1. Mo2ReSSe5 in Cm, sheet, 1 layer: r2SCAN+D3(BJ) enthalpy of formation -0.51 eV per atom